Calculations on one H2 molecule in a-Al$_{3}$O$_{3}$N (bottleneck geometry for a single cell: centre to nearest atom of the empty glass 1.59 Å, ring composition 5 Al, 1 N and 4 O, shortest guest–glass separation H···O 1.40 Å) with r2SCAN+rVV10 (remark: a learned potential made the glass; for the intact gas, which may also react with the glass) yield a diffusion jump length λ of 4.3 Å, a maximum net displacement of a glass atom in the jump over the barrier of 0.7 Å, a single-jump E$_{a}$ from the less stable side (coarser settings) of 0.39 eV and a ΔE‡ for that one hop from the deeper to the shallower site (coarser settings) of 1.41 eV.
With DD-r2SCAN, we obtain for Ti$_{\mathrm{i}}$ in monoclinic HfO$_{2}$ (#14) (net spin moment: 1 μB for charge +1, 0 μB for charge 0) (remark: the spin is unsure; such values missed their lab check) a vertical PL energy, conduction band electron captured by the defect at q = +1 of 0.21 eV and an E$_{opt}$ (vertical), electron photoionization to the conduction band from charge 0 of 1.93 eV.
Calculations on H substituting for W in an off-center position in W (#229) with GGA-PBEsol (remark: not checked against measurements) yield a relative formation energy of H (most stable site = 0) of 2.11 eV.
Calculations on a C atom (in C2H2; bonded to H and C, and to Si of the surface) of reacted C2H2 (inserted into a surface Si-O bond) on amorphous SiO$_{2}$ with 4.1 OH groups/nm² (at a coverage of 0.69/nm²) with r2SCAN+rVV10 (remark: one small patch, and a learned potential made the glass; the surface is metastable, as it has a lower form; other products may be lower) yield a carbon–hydrogen bond length of 1.09 Å, an internuclear distance of the carbon-carbon bond of 1.34 Å, a C–Si(surf) bond length of 1.84 Å and a z coordinate relative to the highest non-hydrogen atom of the slab without adsorbate of -0.4 Å.
With PBE0-D3(BJ)//ωB97X-D3(BJ), we obtain for the gas-phase dissociation In(C5Me5)Me → In(C5Me5) + CH3 (remark: not checked against measurements) a dissociation energy at 0 K of 0.34 eV.
With r2SCAN + Boltzmann transport with a constant mean free path, we obtain for Rb2Zn5Sb4 (Cmcm) (r2SCAN structure, axes b < a < c) (remark: not checked against measurements; without dispersion, so weakly bound layers or chains may lie too far apart; its Fermi surface is small, so slight doping could change this greatly; it has a gap, or nearly one, in some functional, so may be no metal) a three-axis average of the transverse orbital MR at a field-mean free path product of 100 T nm of 5.6 %, a three-axis average of the transverse orbital MR at a field-mean free path product of 1000 T nm of 270 %, an orbital LMR at B × MFP = 100 T nm (mean of three axes) of 0.32 % and an orbital LMR at B × MFP = 1000 T nm (mean of three axes) of 1.9 %.
With RPBE//r2SCAN+rVV10, we obtain for the reaction N-H* + RuO4 → N* and (RuO4·H)* on NH-terminated TiN(111) (a full NH monolayer on the sites of the next N layer) (simulation cell cross-section 0.93 nm²) (remark: r2SCAN+rVV10 missed its lab check on barriers) an apparent activation energy relative to the separated reactants of -1.12 eV.
With r2SCAN+rVV10, we obtain for the reaction Sb (second layer) + Si (top layer) → Sb (top layer) + Si (second layer) (direct exchange between the top two layers; the two bonded atoms swap places directly, with no adatom or vacancy to help) on biaxially strained (−1.5%) clean Si(001)-(2×1) (periodic surface cell, 2.29 nm²) (remark: not checked against measurements) a Δ$_{r}$E of -1.31 eV.
Calculations on the gas-phase dissociative electron attachment e⁻ + Al(allyl)Me2 → AlMe2 + allyl⁻ with PBE0-D3(BJ)//ωB97X-D3(BJ) (remark: not checked against measurements) yield a thermochemical threshold E$_{th}$(0 K) of 2.39 eV.
With ωB97M-V/SMD//B3LYP-D4 with 12 explicit outer waters, we obtain for the [WO(OH)5]²⁻ anion in water (octahedral, one unpaired electron) an avg. total IAO charge on outer H₂O of -0.69 e.
With r2SCAN+rVV10, we obtain for a surface Ir atom (bonded to 9 Ir, and to C and Mg of the adsorbate; 0.1 Å above the adsorbate-free surface's top heavy atom) beside intact adsorbed MgCp2 on clean Ir(111) surface (at a coverage of 0.98/nm²) (remark: partly dissociated, with a bond stretched by over 18%) a smallest bond length d(Ir–Ir) of 2.73 Å, a max. Ir-Ir bond distance of 2.78 Å, a substrate–adsorbate bond distance d(Ir–C) of 2.20 Å and a substrate–adsorbate bond distance d(Ir–Mg) of 3.21 Å.
Calculations on [Cu(C$_{2}$H$_{3}$O$_{2}$)(OH)]- (solvent: water) (linear, singlet, ligand bound by 1 carboxyl O; ligand, in any protonation state: acetate) with ωB97M-V/SMD//B3LYP-D4 with no outer waters yield a Wiberg index of the copper–carboxyl oxygen bond of 0.24 and a Wiberg bond order of the Cu–hydroxide bond of 0.30.
With GGA-PBEsol, we obtain for W substituting for Cu at the Σ5 (310)[001] symmetric tilt grain boundary in θ-CuAl2 (one solute atom per 0.91 nm²) (remark: not checked against measurements) a Rice-Wang ΔW$_{sep}$ per solute, no solute migration to a better surface site after cleavage (< 0 embrittling) of 0.35 eV.
Calculations on the reaction N-H* + MoO2Cl2 → N-MoO2Cl* + HCl at a full inhibitor layer of 1,2,4-triazole (bound by triazole + NH2* → C2H2N3* + NH3; 3.4 per nm²), less one molecule per cell, on amorphous Si$_{3}$N$_{4}$ with 4.3 NH$_{2}$ and 4.3 NH per 100 Å² of surface (A = 1.16 nm², P = 10 Pa) with transition-state theory on HSE06-D3(BJ)//r2SCAN+rVV10 (remark: not checked against measurements; its edge-sharing tetrahedra may be unusually reactive; one patch of a glass that a learned potential made; the slab has a lower form; with estimated vibrations) yield an Arrhenius activation energy of the surface reaction starting from the adsorbed state at 400 °C of 1.49 eV, a log10 of the first-order rate constant for reaction of the adsorbed species, in s⁻¹, at 400 °C of 2.0, a base-10 logarithm of the reverse rate coefficient in s⁻¹ at 400 °C of 11.5 and a log10 of the reactive sticking probability at 400 °C of -5.2.
With ωB97M-V//ωB97X-D3(BJ), we obtain for the gas-phase release of a singly charged fluorine cation from MnOF$_{2}$⁺ to form MnOF (remark: not checked against measurements; the double hybrid and the other functionals disagree; spin-contaminated) a dissociation energy at 0 K of 9.89 eV.
With r2SCAN on HSE06 geometries, we obtain for Sn$_{\mathrm{Si}}$ in Si$_{2}$N$_{2}$O (#36) (charge -1, spin 1/2, about C1 symmetry, nucleus: Sn with 1 O at 2.02 Å and 3 N at 2.05 to 2.11 Å, part of the defect and with the most spin) (remark: this charge is never the stable one) a net spin within the atom's Voronoi cell of 0.434 electrons.
Calculations on the gas-phase reaction Si(CH3)3(N(CH3)2) + SiH(NH2)3 → SiH(CH3)3 + Si(NH2)3(N(CH3)2) (second reactant: a molecular model of a hydride on nitride; surface modeled: silicon nitride) with PW6B95-D3(BJ)//ωB97X-D3(BJ) (remark: not checked against measurements) yield a ΔH$_{r}$(T = 298 K) of -15.0 kJ mol⁻¹.
With rev-vdW-DF2//r2SCAN+rVV10, we obtain for the reaction [CH3S]* + Ru(EtCp)2 → EtCp* + [CH3S]Ru(EtCp)* (Ru(EtCp)2 = bis(ethylcyclopentadienyl)ruthenium) at a full inhibitor layer of methanethiol (bound by MeSH → CH3S* + ½ H2; 6.1 per nm²) on clean Cu(111) surface (simulation cell cross-section 1.48 nm²) (remark: not checked against measurements; a product has no bond to the surface, and might desorb; the separated products may be too high) a ΔE$_{rxn}$ (separated reactants → separated products) of 3.34 eV.
Calculations on CH3N(CH2)CH3 adsorbed on Al/Rh-terminated RhAl(110) with optB88-vdW//rev-vdW-DF2 (remark: the same calculation in rev-vdW-DF2 missed its lab check) yield an E$_{form}$ (ref. CH$_{4}$(g), NH$_{3}$(g), H$_{2}$(g)) of 2.03 eV.
With optB88-vdW//rev-vdW-DF2, we obtain for the reaction AlH3* → AlH2* + H* on Al-terminated Al3Ti(110) (remark: the same calculation in rev-vdW-DF2 missed its lab check) an intrinsic activation energy of the surface step, from the adsorbed reactant of 0.34 eV and a transition-state level on the energy profile, with the gas-phase reactant as zero of -1.52 eV.
Calculations on La$_{\mathrm{B}}$ in zincblende BN (charge-neutral) with PBEsol (partly with r2SCAN force constants) + T-matrix and Boltzmann transport (remark: the same calculation in r2SCAN missed its lab check; from a small supercell, whose images affect the defect strongly) yield a phonon thermal conductivity at 300 K and a defect density of 1 × 10¹⁷ cm⁻³ of 861 W/m-K, a lattice thermal conductivity at 300 K for a defect concentration of 1 × 10¹⁸ cm⁻³ of 818 W/m-K, a phononic thermal conductivity at 300 K with 1 × 10¹⁹ defects per cubic centimetre of 637 W/m-K, a κ$_{L}$ at 300 K with 1 × 10²⁰ defects/cm³ of 257 W/m-K and a 300 K lattice thermal conductivity at a defect density of 1E21 cm-3 of 57.8 W/m-K.
With r2SCAN+rVV10, we obtain for SiHCl3 adsorbed on fluorinated β-Ga2O3(010), with 2.9 terminal F and 8.7 bridging F per nm² (coverage 0.73 per nm², intact) (remark: the surface is metastable, as it has a lower form; at best metastable, as a reacted form is lower in r2SCAN+rVV10) a net QTAIM charge of the adsorbate of 0.27 e and an adsorbate-induced shift of the vacuum level of -0.44 eV.
Calculations on Ge–H bond cleavage by F⁻ in the germanium cluster model GeH(GeH$_{3}$)$_{2}$–H in aqueous solution (1 M etchant, +4 explicit H2O, direct reaction, no adduct formed) with ωB97M-V/C-PCM//B3LYP-D4 (remark: this method missed its lab check; ωB97M-V's barriers for Ge and SiGe are far above those from measured etch rates) yield a Gibbs free energy barrier at 25 °C (largest rise from the reactants or any preceding minimum) of 169.5 kJ mol⁻¹ and a log10 of the per-bond transition state theory rate in s⁻¹ at 25 °C in 1 M etchant of -16.9.
With scalar-relativistic LDA, we obtain for an isolated neutral La–Hg atom pair (lowest-lying state found, measured from the free-atom dissociation limit) (remark: not checked against measurements) an interaction potential at an internuclear distance of 2.6 Å of -0.385 eV, an interaction potential at an internuclear distance of 2.8 Å of -0.640 eV and an interaction potential at an internuclear distance of 3 Å of -0.652 eV.
Calculations on gaseous Ni(CO)2(CNMe) (name: dicarbonyl(methyl isocyanide)nickel) with PBE0-D3(BJ)//ωB97X-D3(BJ) (remark: not checked against measurements) yield an E(neutral) − E(anion) with both at the neutral equilibrium geometry of 0.30 eV, an adiabatic electron affinity (EA_a) of 0.68 eV and a vertical photodetachment energy of the anion of 1.25 eV.
With r2SCAN+rVV10, we obtain for the reaction AsH3(g) → AsH2* + H* (dissociative adsorption) at two neighbouring atoms of a step's edge (bare Si and bare Si) on otherwise H-covered Si(001)-(2×1) with SB steps (nonrebonded) (periodic surface cell, 4.73 nm²) (remark: not checked against measurements) a ΔE$_{ads}$ before reaction (negative if bound) of -0.63 eV and a reaction energy relative to the separated reactants of -2.58 eV.
With LDA on r2SCAN+rVV10 geometries, we obtain for the 180° polarization domain wall on (11-20) in wurtzite-structure Al$_{0.750}$Ga$_{0.250}$N (armchair domain wall, single random-alloy snapshot (240 sites)) (remark: not checked against measurements) a domain wall energy of 334 mJ/m² and a mean DW migration barrier, planar wall, per step of 300 mJ/m².
With LAK on r2SCAN geometries, we obtain for a Ga atom (neighbours O at 1.80, 1.83, 1.89 and 1.93 Å; nearest metal Ga at 3.06 Å; 4.47 Å from the defect) at interstitial H (charge 0; as H on metal; nearest metals Ga at 2.2 Å, In at 2.8 Å, Ga at 2.8 Å, Ga at 3.0 Å and Ga at 3.1 Å) in In-Ga-O in the amorphous phase (In:Ga at. ratio 1:5) (remark: a learned potential made the glass; the structure isn't a minimum in HSE06; the isotropic part lacks core polarization; this form is never the stable one in HSE06) an A$_{iso}$(⁶⁹Ga) of 16.2 MHz, a smallest-magnitude principal component of the ⁶⁹Ga HFC tensor of 13.5 MHz, an intermediate-magnitude principal value of the ⁶⁹Ga hyperfine tensor of 13.8 MHz and a principal ⁶⁹Ga HFCC (largest in magnitude) of 21.2 MHz.
With ωB97X-D3(BJ), we obtain for gaseous Mo(CO)3⁻ (doublet, anion of: tricarbonylmolybdenum) a zero-point energy E$_{ZP}$ of 0.681 eV, a lowest harmonic frequency of 90 cm-1 and a highest vibrational frequency in the harmonic approximation of 2019 cm-1.
With DD-PBE0 on HSE06 geometries, we obtain for Cu$_{\mathrm{Si}}$ in 4H-SiC (4H polytype, charge -2, spin 1/2, on the hexagonal site of Si, about Cs symmetry, nucleus: Si with 4 C at 1.85 to 1.91 Å, 3.05 Å from the atom with the most spin, mean of 2 alike) a net spin within the atom's Voronoi cell of 0.015 electrons.
Calculations on P on O's site in alpha-Al2O3 (R-3c) (charge 0, spin 1/2, about C2 symmetry, nucleus: O with 4 Al at 1.87 to 1.98 Å, 2.76 Å from the atom with the most spin, mean of 2 alike) with r2SCAN on HSE06 geometries yield an electric quadrupole interaction constant eQV_zz/h of O-17 of 1.98 MHz and a net spin within the atom's Voronoi cell of 0.067 electrons.
With r²SCAN, we obtain for an O atom (bonded to 1 In and 3 Zn; 2.59 Å from the defect) at an O vacancy holding one H (charge -1; as H on metal; the missing O was bonded to 3 In and 1 Zn; nearest metals In at 1.7 Å, Zn at 2.0 Å, Zn at 2.2 Å, Zn at 2.7 Å and Zn at 3.0 Å) in In-Zn-O in the amorphous phase (In:Zn at. ratio 1:3) (remark: not checked against measurements; a learned potential made the glass; it may ionize in a larger cell; metals trap two of the electrons, and in HSE06 such forms are almost never as stable as charge +1; without the cell's charged background, about 0.2 eV higher per unit of positive charge; with the core hole its sign may differ) an initial-state chemical shift of the O 1s binding energy from its mean in the defect-free film of -0.12 eV and an initial-state O 1s core-level binding energy shift relative to the same atom in the defect-free structure of -0.26 eV.